Ba$_2$Pt$_3$Ga (#25), silicon at the gallium position (Si$_{\mathrm{Ga}}$), 1-in-4 replacement; HSE; density of states within about 0.4 eV of the Fermi level: 0.362 states/eV per atom
YSc4Hf (Amm2); GGA-PBEsol; density of states within about 0.2 eV of the Fermi level: 1.623 states/eV per atom; shear modulus (Hill average): 35.21 GPa; Young's modulus (Hill average): 88.36 GPa; Poisson's ratio (Hill average): 0.255; longitudinal speed of sound in a polycrystal: 4.578 km/s; transverse speed of sound in a polycrystal: 2.626 km/s
germanium nitride (Ge$_3$N$_4$), (0001) film, approximately 8 Å thick, with P on the outermost N sites; HSE; theoretical smallest direct gap: 2.171 eV
SnGeSi$_4$ (#119), antimony at the tin position (Sb$_{\mathrm{Sn}}$), 1-in-5 replacement; r²SCAN; lattice constant a: 3.986 Å; lattice constant c: 17.11 Å; mean distance from the doped site to its 4 nearest neighbours: 2.586 Å; change in volume per atom: -0.291 %